Calculations on Sr₂Sc (#166) with r²SCAN yield a density of 2.884 g/cm³, a mean distance to the nearest neighbour of 3.688 Å, a lattice constant a of 3.933 Å, a lattice constant c of 28.39 Å and a mean distance from the Sc site to its 12 nearest neighbours of 3.811 Å.
With r²SCAN, we obtain for Mg₂Sb₂Se₃SI₂ (#8) a density of 4.891 g/cm³, a mean distance to the nearest neighbour of 2.656 Å, a lattice constant a of 13.56 Å, a lattice constant b of 4.037 Å, a lattice constant c of 10.12 Å and a β of the conventional cell of 92.57 °.
Calculations on In₄PAsBi₂ (#111) with r²SCAN yield a density of 6.296 g/cm³, a mean distance to the nearest neighbour of 2.696 Å, a lattice constant a of 6.353 Å, a lattice constant c of 6.424 Å and a mean distance from the Bi site to its 4 nearest neighbours of 2.868 Å.
With r²SCAN, we obtain for Y2PtAu (Amm2) a density of 10.32 g/cm³, a mean distance to the nearest neighbour of 2.929 Å, a lattice constant a of 4.563 Å, a lattice constant b of 3.772 Å, a lattice constant c of 10.66 Å and a mean distance from the Au site to its 9 nearest neighbours of 2.995 Å.
With HSE06, we obtain for Be₃HgZn₂Te₆ (#156) a density of 5.856 g/cm³, a mean distance to the nearest neighbour of 2.526 Å, a lattice constant a of 4.189 Å, a lattice constant c of 20.97 Å and a mean distance from the Be site to its 4 nearest neighbours of 2.511 Å.
With r²SCAN, we obtain for V5Sn (Cmmm) a density of 7.154 g/cm³, a mean distance to the nearest neighbour of 2.551 Å, a lattice constant a of 4.346 Å, a lattice constant b of 12.48 Å, a lattice constant c of 3.196 Å and a mean distance from the Sn site to its 14 nearest neighbours of 2.872 Å.
Calculations on Hf₄Ge₄Se₃S (#107) with r²SCAN yield a density of 9.536 g/cm³, a mean distance to the nearest neighbour of 2.715 Å, a lattice constant a of 5.219 Å, a lattice constant c of 16.28 Å, a mean distance from Se to its 5 nearest neighbours of 2.803 Å and a mean distance from S to its 5 nearest neighbours of 2.795 Å.
Calculations on RbSnH (#11) with HSE06 yield a density of 3.662 g/cm³, a mean distance to the nearest neighbour of 2.150 Å, a lattice constant a of 5.738 Å, a lattice constant b of 4.674 Å, a lattice constant c of 7.491 Å and a β of the conventional cell of 112.2 °.
Calculations on ordered PbS₀.₂Te₀.₈ (#160) with HSE06 yield a density of 5.998 g/cm³, a mean distance to the nearest neighbour of 2.968 Å, a lattice constant a of 4.362 Å, a lattice constant c of 79.57 Å and a mean distance from the Pb site to its 4 nearest neighbours of 3.162 Å.
With r²SCAN, we obtain for Cs2AsNO6 (Pmm2) a density of 3.914 g/cm³, a mean distance to the nearest neighbour of 1.773 Å, a lattice constant a of 5.673 Å, a lattice constant b of 6.186 Å, a lattice constant c of 5.450 Å and a mean distance from N to its 3 nearest neighbours of 1.256 Å.
Calculations on MgLa₂SiO₆ (#148) with r²SCAN yield a density of 6.399 g/cm³, a mean distance to the nearest neighbour of 1.961 Å, a lattice constant a of 5.399 Å, a lattice constant c of 13.14 Å and a mean distance from the La site to its 3 nearest neighbours of 2.504 Å.
Experimentally, BAs (F-43m) has a density of 5.22 g/cm³. With r²SCAN, we obtain for rock-salt BAs a density of 5.852 g/cm³, a mean distance to the nearest neighbour of 2.300 Å, a lattice constant a of 4.600 Å and a shortest distance from B to another atom of 2.300 Å.